Computed values

According to r2SCAN+D4, PtAu4H (P-3m1) has a ΔEf of 0.0 eV per atom.